DFT results

Calculations on the dissociative attachment process e + SiF2ClBr → Br + SiF2Cl⁻ in the gas phase with PBE0-D3(BJ)//ωB97X-D3(BJ) (remark: not checked against measurements) yield an E_th (thermochemical, 0 K) of 1.54 eV. With r2SCAN-D4//ωB97X-D3(BJ), we obtain for ion-pair dissociation of gaseous Ni(O2CH) into Ni⁺ and O2CH⁻ by electron impact (remark: not checked against measurements) an E_th (thermochemical, 0 K) of 8.90 eV. With PBE0-D3(BJ)//ωB97X-D3(BJ), we obtain for the gas-phase ion-pair formation e⁻ + SnPhCl3 → SnPhCl2⁺ + Cl⁻ + e⁻ (remark: not checked against measurements) an E_th (thermochemical, 0 K) of 7.56 eV. Calculations on the appearance of F⁺ from gaseous GeFCl under electron impact (co-products: GeCl + 2 e⁻) with CCSD(T)//ωB97X-D3(BJ) (remark: not checked against measurements) yield an E_th (thermochemical, 0 K) of 22.77 eV. Calculations on the gas-phase dissociative ionization e⁻ + ScCl2(OMe) → ScCl2 + OCH3⁺ (rearranged) + 2 e⁻ with ωB97M-V//ωB97X-D3(BJ) (remark: not checked against measurements; unsure, as CCSD(T) disagrees) yield an E_th (thermochemical, 0 K) of 12.15 eV. With ωB97M-V//ωB97X-D3(BJ), we obtain for the gas-phase dissociative ionization e⁻ + ZrCl2(OEt) → ZrCl2 + OEt⁺ (rearranged) + 2 e⁻ (remark: not checked against measurements) an E_th (thermochemical, 0 K) of 11.51 eV. With B2GP-PLYP-D3(BJ)//ωB97X-D3(BJ), we obtain for the dissociative attachment process e + CrOBr2 → Br + CrOBr⁻ in the gas phase (remark: not checked against measurements; spin-contaminated) an E_th (thermochemical, 0 K) of 1.25 eV. With CCSD(T)//ωB97X-D3(BJ), we obtain for the gas-phase dissociative electron attachment e⁻ + AlMe(NEt2) → Al(NEt2) + CH3⁻ (remark: not checked against measurements) an E_th (thermochemical, 0 K) of 1.61 eV. Calculations on the gas-phase dissociative electron attachment e⁻ + Fe(PF3) → Fe + PF3⁻ with r2SCAN-D4//ωB97X-D3(BJ) (remark: not checked against measurements; a ground state's spin is unsure) yield an E_th (thermochemical, 0 K) of 0.96 eV. With r2SCAN-D4//ωB97X-D3(BJ), we obtain for dissociative ionization of gaseous Ru(PH3) to Ru + PH3⁺ + 2 e⁻ by electron impact (remark: not checked against measurements; a species has a lower, rearranged form; an atom's spin-orbit lowering may be too small) an E_th (thermochemical, 0 K) of 10.80 eV. Calculations on the gas-phase ion-pair formation e⁻ + W(CO)5(NCMe) → W(CO)5⁻ + MeCN⁺ + e⁻ (NCMe: acetonitrile) with r2SCAN-D4//ωB97X-D3(BJ) (remark: not checked against measurements) yield an E_th (thermochemical, 0 K) of 10.87 eV. Calculations on the appearance of S⁺ from gaseous CrS3 under electron impact (co-products: CrS2 + 2 e⁻) with CCSD(T)//ωB97X-D3(BJ) (remark: not checked against measurements; some of this molecule's thresholds have a large triples correction) yield an E_th (thermochemical, 0 K) of 13.69 eV. Calculations on Cl-atom loss on electron ionization of gaseous WOCl4 (products: WOCl3⁺ + Cl + 2 e⁻) with r2SCAN-D4//ωB97X-D3(BJ) (remark: not checked against measurements) yield an E_th (thermochemical, 0 K) of 10.96 eV. Calculations on the gas-phase dissociative electron attachment e⁻ + TaHCl → TaCl + H⁻ with PBE0-D3(BJ)//ωB97X-D3(BJ) (remark: not checked against measurements; includes a large, rough spin-orbit shift; a ground state's spin is unsure) yield an E_th (thermochemical, 0 K) of 2.43 eV. Calculations on the gas-phase dissociative electron attachment e⁻ + InCl(OH)2 → InCl(OH) + OH⁻ with PBE0-D3(BJ)//ωB97X-D3(BJ) (remark: not checked against measurements) yield an E_th (thermochemical, 0 K) of 1.76 eV. With ωB97M-V//ωB97X-D3(BJ), we obtain for the gas-phase dissociative ionization e⁻ + SiCl3(dmae) → SiCl3⁺ + dmae + 2 e⁻ (dmae: 2-dimethylaminoethoxo) (remark: not checked against measurements) an E_th (thermochemical, 0 K) of 12.88 eV.